With DFT-r2SCAN, we obtain for carbon on the oxygen site next to nitrogen on the oxygen site in α-aluminum(III) oxide (charge -1, atom: N with 3 Al at 1.83 to 1.91 Å and 1 C at 1.85 Å, part of the defect) a Bader charge of N (ground state) of -1.89 e. With DFT-r2SCAN, we obtain for carbon on the boron site next to a boron vacancy in boron nitride (No. 216) (defect charge of -2) a Bader charge of N (one atom 2.8 Å from the defect's centre) of -2.20 e, a Bader charge of B (mean over 4 atoms 3.3 Å from the defect's centre) of 2.20 e and a Bader charge of B (one atom 3.8 Å from the defect's centre) of 2.20 e. With r2SCAN on r2SCAN+rVV10 geometries, we obtain for an N atom (in N2; bonded to N, and to Ru of the surface) of reacted N2O (split into N2 (on Ru) and O (on Ru)) on Ru(0001) (clean surface) (areal coverage of 0.99 per square nanometer) (remark: other products may be lower) a Bader charge of N (ground state) of -0.56 e, a Bader charge of N (with the core hole, counting its charge) of -0.81 e and an adsorbate's gain of Bader electrons with the core hole (which overstates the charge transfer) of 0.92. With r2SCAN on r2SCAN+rVV10 geometries, we obtain for an N atom (bonded to H and 2 C) of gaseous pyrrole (single molecule in vacuum) a Bader charge of N (ground state) of -1.34 e and a Bader charge of N (with the core hole, counting its charge) of -1.22 e. Calculations on Mg on Al's site next to a vacancy of N in wurtzite AlN (P63mc) (charge +2) with DFT-r2SCAN yield a Bader charge of N (mean over 3 atoms 2.4 Å from the defect's centre) of -2.36 e, a Bader charge of Al (mean over 2 atoms 2.9 Å from the defect's centre) of 2.31 e, a Bader charge of N (one atom 2.9 Å from the defect's centre) of -2.40 e, a Bader charge of Al (one atom 3.1 Å from the defect's centre) of 2.37 e, a Bader charge of Al (mean over 2 atoms 3.2 Å from the defect's centre) of 2.40 e and a Bader charge of N (mean over 2 atoms 3.3 Å from the defect's centre) of -2.40 e. Calculations on an N atom (bonded to 2 C and Zr; N-C 1.45 Å, N-Zr 2.12 Å) of intact adsorbed Zr(NMe2)4 on RuAl(110) (clean surface) (areal coverage of 1.00 per square nanometer) with r2SCAN on r2SCAN+rVV10 geometries yield a Bader charge of N (ground state) of -1.26 e. Calculations on a surface N atom (bonded to H and Si, and to Si of the adsorbate; donating an H bond to N; level with the adsorbate-free surface's top heavy atom) beside the adsorbed product of the step N-SiH2I* + NH3 → N-SiH2(NH2)* + HI (earlier: SiH2I2 binds at N-H and loses I as HI) on β-Si3N4 (0001) facet functionalized with NH2 at 6.0/nm² and NH at 6.0/nm² (areal coverage of 0.67 per square nanometer) with r2SCAN on r2SCAN+rVV10 geometries (remark: the product may have lower forms) yield a Bader charge of N (ground state) of -2.03 e and a Bader charge of N (with the core hole, counting its charge) of -1.60 e. With r2SCAN on r2SCAN+rVV10 geometries, we obtain for an N atom (bonded to H, N and C) of intact adsorbed benzotriazole on dehydrated a-SiO2 surface carrying free OH groups (1.4 per nm²) alongside strained, exposed Si atoms (areal coverage of 0.69 per square nanometer) (remark: one small patch, and a learned potential made the glass; the surface is metastable, as it has a lower form; less sure, as electrons probably drifted into a level that the hole pulls down) a Bader charge of N (with the core hole, counting its charge) of -0.93 e and an adsorbate's gain of Bader electrons with the core hole (which overstates the charge transfer) of 0.15. With DFT-r2SCAN, we obtain for antimony on the gallium site in wurtzite gallium mononitride (charge 0, atom: N with 4 Ga at 1.89 to 2.22 Å, 2.7 Å from the defect) a Bader charge of N (ground state) of -1.63 e and a change in the Bader charge of N (from the perfect crystal) of -0.02 e. With r2SCAN on r2SCAN+rVV10 geometries, we obtain for an N atom (in C2H6N; bonded to 2 C, and to 2 La of the surface) of the adsorbed product of the step SiMe3(NMe2) → SiMe3* + NMe2* on bare hexagonal La2O3(0001) (coverage 0.83 per nm²) (remark: the product may have lower forms; a little less sure, as it converged slowly) a Bader charge of N (with the core hole, counting its charge) of -1.19 e and an adsorbate's gain of Bader electrons with the core hole (which overstates the charge transfer) of 0.25. With r2SCAN on r2SCAN+rVV10 geometries, we obtain for an N atom (bonded to 2 C and Si, and to Hf of the surface) of intact adsorbed SiH(NMe2)3 on monoclinic HfO2(-111) hydroxylated to 2.3 bridged and 2.3 terminal OH groups/nm² (areal coverage of 0.76 per square nanometer) a Bader charge of N (ground state) of -1.46 e, a Bader charge of N (with the core hole, counting its charge) of -1.30 e and an adsorbate's gain of Bader electrons with the core hole (which overstates the charge transfer) of 0.15. With r2SCAN on r2SCAN+rVV10 geometries, we obtain for an N atom (bonded to 2 C and Ta; one of 3 alike) of intact adsorbed Ta(NMe2)5 on Si(100)-p(2×2) (clean, buckled dimers) (areal coverage of 0.85 per square nanometer) (remark: partly dissociated, with a bond stretched by over 18%; at best metastable, as a reacted form is lower) a Bader charge of N (ground state) of -1.25 e and a range of the initial-state N 1s shifts over the like atoms (highest less lowest) of 0.34 eV. Calculations on vacancy-trapped nitrogen in nickel (No. 225) (FM state, N 5-fold coordinated to Ni) with RPBE yield a Bader charge of N of -0.95 e, a Bader volume of N of 8.6 Å³, a magnetic moment of N of 0.02 μB and a change in total magnetic moment from the perfect crystal of -3.0 μB. Calculations on N bound to the Si vacancy in dipalladium silicide (No. 189) (the lowest of the inequivalent Si sites, N next to 1 Si and 3 Pd, host Si displaced off the lattice sites) with DFT-r2SCAN yield a Bader charge of N of -1.29 e and a Bader volume of N of 11.0 Å³. With r2SCAN on r2SCAN+rVV10 geometries, we obtain for an N atom (bonded to 2 C and Ta; N-C 1.44 to 1.46 Å, N-Ta 2.05 Å) of intact adsorbed Ta(NMe2)5 on bare TiN(100) (coverage 0.86 per nm²) a Bader charge of N (ground state) of -1.22 e. With DFT-r2SCAN, we obtain for an oxygen antisite on the nitrogen site next to a silicon vacancy in sinoite (disilicon dinitride oxide) (defect charge of +1) a Bader charge of N (one atom 1.2 Å from the defect's centre) of 0.23 e, a Bader charge of O (one atom 1.8 Å from the defect's centre, the lower in value of 2 sorts there) of -1.62 e, a Bader charge of O (one atom 1.8 Å from the defect's centre, the higher in value of 2 sorts there) of -0.86 e, a Bader charge of N (one atom 1.9 Å from the defect's centre) of -1.06 e, a Bader charge of Si (one atom 2.6 Å from the defect's centre) of 2.35 e and a Bader charge of Si (one atom 2.7 Å from the defect's centre) of 2.38 e. Calculations on an N atom (bonded to 2 C and Hf; one of 2 alike) of intact adsorbed Hf(NMe2)4 on O(2×1)/Mo(110) with threefold-hollow adsorption at θ_O = 0.5 (areal coverage of 0.89 per square nanometer) with r2SCAN on r2SCAN+rVV10 geometries (remark: partly dissociated, with a bond stretched by over 18%; at best metastable, as a reacted form is lower) yield a Bader charge of N (ground state) of -1.30 e and a range of the initial-state N 1s shifts over the like atoms (highest less lowest) of 0.07 eV. With r2SCAN on r2SCAN+rVV10 geometries, we obtain for an N atom (bonded to 3 C and In) of intact adsorbed (3-dimethylaminopropyl)dimethylindium on clean amorphous InGaZnO4 (areal coverage of 0.86 per square nanometer) (remark: one small patch, and a learned potential made the glass; partly dissociated, with a bond stretched by over 18%; at best metastable, as a reacted form is lower) a Bader charge of N (ground state) of -1.13 e, a Bader charge of N (with the core hole, counting its charge) of -1.13 e and an adsorbate's gain of Bader electrons with the core hole (which overstates the charge transfer) of 0.14. Calculations on an N atom (bonded to 3 H, and to Ir of the surface) of intact adsorbed NH3 on Ir(111)-(2×2)-O (θ = 1/4, fcc sites) (areal coverage of 0.98 per square nanometer) with r2SCAN on r2SCAN+rVV10 geometries yield a Bader charge of N (ground state) of -1.21 e, a Bader charge of N (with the core hole, counting its charge) of -1.30 e and an adsorbate's gain of Bader electrons with the core hole (which overstates the charge transfer) of 0.39. Calculations on an N atom (bonded to 2 C, and to Rh of the surface) of intact adsorbed pyridine on Rh(111) (clean surface) (areal coverage of 1.01 per square nanometer) with r2SCAN on r2SCAN+rVV10 geometries yield a Bader charge of N (ground state) of -1.14 e, a Bader charge of N (with the core hole, counting its charge) of -1.16 e and an adsorbate's gain of Bader electrons with the core hole (which overstates the charge transfer) of 0.83. With DFT-r2SCAN, we obtain for an N atom (bonded to 6 Ti at 2.09 to 2.13 Å; 4.3 Å into the electrode from the electrode's outer plane) in a stack of amorphous Ta2O5 sandwiched between TiN(001) electrodes with 5.2 additional O atoms/nm² (remark: one small model of the interface) a Bader charge of N (ground state) of -1.85 e. Calculations on an N atom (in C5H9N2, which has no bond to the surface; bonded to 3 C; one of 2 alike) of reacted 1,3-dimethylimidazol-2-ylidene (turned into C5H9N2 (with H from the slab, with no bond to the surface)) on 4H-SiC(0001), with one OH on each top Si atom (coverage 1.02 per nm²) with r2SCAN on r2SCAN+rVV10 geometries (remark: an idealized termination; other products may be lower) yield a Bader charge of N (ground state) of -1.34 e and a range of the initial-state N 1s shifts over the like atoms (highest less lowest) of 0.05 eV.